r²SCAN predicts that SnPb2HgS4 (C2/m, No. 12) has a ΔEf of -0.46 eV per atom.